{"compound": "loss of AsH₃ from ZrF₄(AsH₃) to give ZrF₄ in the gas phase", "method": "B2GP-PLYP-D3(BJ)//ωB97X-D3(BJ)", "remark": "not checked against measurements", "bond dissociation energy at 0 K [eV]": 0.40}